Simulation summary

According to CCSD(T)//ωB97X-D3(BJ), the gas-phase dissociative electron attachment e⁻ + AlPhCl2 → AlCl2 + Ph⁻ (remark: not checked against measurements) has a thermochemical threshold E_th(0 K) of 2.97 eV.
At the CCSD(T)//ωB97X-D3(BJ) level, the H⁻ + Mn(CO)2⁺ ion-pair channel of gas-phase MnH(CO)2 under electron impact (remark: not checked against measurements; a ground state's spin is unsure) shows a thermochemical threshold E_th(0 K) of 8.31 eV.
According to PBE0-D3(BJ)//ωB97X-D3(BJ), the gas-phase ion-pair formation e⁻ + Si(NHtBu) → Si⁻ + NHtBu⁺ (rearranged) + e⁻ (remark: not checked against measurements) has a thermochemical threshold E_th(0 K) of 7.64 eV.
According to B2GP-PLYP-D3(BJ)//ωB97X-D3(BJ), the gas-phase electron-impact dissociative ionization Si(SiH3)3 + e⁻ → SiH3⁺ + Si(SiH3)2 + 2e⁻ (remark: not checked against measurements) has a thermochemical threshold E_th(0 K) of 10.73 eV.
At the PBE0-D3(BJ)//ωB97X-D3(BJ) level, the gas-phase dissociative ionization e⁻ + Os(OH) → Os⁺ + OH + 2 e⁻ (remark: not checked against measurements; includes a large, rough spin-orbit shift) shows a thermochemical threshold E_th(0 K) of 11.90 eV.
According to ωB97M-V//ωB97X-D3(BJ), the gas-phase dissociative electron attachment e⁻ + Htriaz → (CH3)2CHNHNNC(CH3)2⁻ + H (parent molecule: 1,3-diisopropyltriazene) (remark: not checked against measurements) has a thermochemical threshold E_th(0 K) of 2.71 eV.
At the r²SCAN-D4//ωB97X-D3(BJ) level, the gas-phase dissociative electron attachment e⁻ + SnHEt → SnH + C2H5⁻ (remark: not checked against measurements) shows a thermochemical threshold E_th(0 K) of 2.33 eV.
According to B2GP-PLYP-D3(BJ)//ωB97X-D3(BJ), the gas-phase dissociative ionization e⁻ + ZnH(tBu) → Zn(tBu)⁺ + H + 2 e⁻ (remark: not checked against measurements) has a thermochemical threshold E_th(0 K) of 9.60 eV.
According to r²SCAN-D4//ωB97X-D3(BJ), the gas-phase dissociative electron attachment e⁻ + Ga(C5Me5)Me2 → Ga(C5Me5)Me⁻ (rearranged) + CH3 (remark: not checked against measurements) has a thermochemical threshold E_th(0 K) of 1.46 eV.
According to r²SCAN-D4//ωB97X-D3(BJ), the gas-phase dissociative ionization e⁻ + NbO2(OH) → NbO2 + OH⁺ + 2 e⁻ (remark: not checked against measurements) has a thermochemical threshold E_th(0 K) of 17.84 eV.
At the B2GP-PLYP-D3(BJ)//ωB97X-D3(BJ) level, the gas-phase dissociative electron attachment e⁻ + Mo(CO)5(PMe3) → Mo(CO)5⁻ + PMe3 (remark: not checked against measurements) shows a thermochemical threshold E_th(0 K) of 0.30 eV.
According to CCSD(T)//ωB97X-D3(BJ), the gas-phase dissociative electron attachment e⁻ + SiH2(OtBu) → SiH2⁻ + OtBu (remark: not checked against measurements) has a thermochemical threshold E_th(0 K) of 2.73 eV.
At the PBE0-D3(BJ)//ωB97X-D3(BJ) level, electron-impact dissociative attachment of GaOBr gas forming GaO and Br⁻ (remark: not checked against measurements) shows a thermochemical threshold E_th(0 K) of -0.15 eV.
At the r²SCAN-D4//ωB97X-D3(BJ) level, the gas-phase dissociative ionization e⁻ + SiMe2(vinyl) → SiMe(vinyl) + CH3⁺ + 2 e⁻ (remark: not checked against measurements) shows a thermochemical threshold E_th(0 K) of 12.92 eV.
At the ωB97M-V//ωB97X-D3(BJ) level, the gas-phase dissociative electron attachment e⁻ + TiClBr2 → TiClBr⁻ + Br (remark: not checked against measurements; unsure, as CCSD(T) disagrees; a ground state's spin is unsure) shows a thermochemical threshold E_th(0 K) of 2.27 eV.
At the PBE0-D3(BJ)//ωB97X-D3(BJ) level, e + ZrCl2(NH2)2 → Cl + ZrCl(NH2)2+ + 2e (dissociative ionization, gas phase) (remark: not checked against measurements) shows a thermochemical threshold E_th(0 K) of 11.45 eV.
At the B2GP-PLYP-D3(BJ)//ωB97X-D3(BJ) level, the gas-phase ion-pair formation e⁻ + SnH2(NMe3) → SnH2⁻ + NMe3⁺ + e⁻ (remark: not checked against measurements) shows a thermochemical threshold E_th(0 K) of 7.70 eV.
According to B2GP-PLYP-D3(BJ)//ωB97X-D3(BJ), the gas-phase dissociative ionization e⁻ + GaMe3(PMe3) → GaMe3 + PMe3⁺ + 2 e⁻ (remark: not checked against measurements) has a thermochemical threshold E_th(0 K) of 8.52 eV.
According to r²SCAN-D4//ωB97X-D3(BJ), the Cl⁻ + ZrHCl⁺ ion-pair channel of gas-phase ZrHCl2 under electron impact (remark: not checked against measurements) has a thermochemical threshold E_th(0 K) of 8.85 eV.
At the ωB97M-V//ωB97X-D3(BJ) level, GaHBr⁻ formation by electron attachment to gas-phase GaH2Br with loss of a neutral hydrogen atom (remark: not checked against measurements) shows a thermochemical threshold E_th(0 K) of 1.19 eV.
At the r²SCAN-D4//ωB97X-D3(BJ) level, the gas-phase ion-pair formation e⁻ + LaMeCl2 → LaCl2⁺ + CH3⁻ + e⁻ (remark: not checked against measurements) shows a thermochemical threshold E_th(0 K) of 8.63 eV.
According to PBE0-D3(BJ)//ωB97X-D3(BJ), the gas-phase dissociative ionization e⁻ + AlH2(tBu) → AlH2⁺ + tBu + 2 e⁻ (remark: not checked against measurements) has a thermochemical threshold E_th(0 K) of 9.90 eV.
At the r²SCAN-D4//ωB97X-D3(BJ) level, the gas-phase dissociative electron attachment e⁻ + V(NEtMe)3 → V(NEtMe)2 + NEtMe⁻ (remark: not checked against measurements) shows a thermochemical threshold E_th(0 K) of 2.62 eV.
According to ωB97M-V//ωB97X-D3(BJ), I⁺ fragment ion production via e⁻ + BHI2 → BHI + I⁺ + 2e⁻ in the gas phase (remark: not checked against measurements) has a thermochemical threshold E_th(0 K) of 13.84 eV.